Calculated properties

La2AsTe [R-3m, #166]
functional: SevenNet-l3i5 (machine-learned potential)
C44: 39.18 GPa
Poisson's ratio (Hill): 0.308
longitudinal sound speed in the polycrystalline material: 3.775 km/s
shear sound speed (polycrystalline): 1.988 km/s
elastic-constant Debye temperature TD: 207.9 K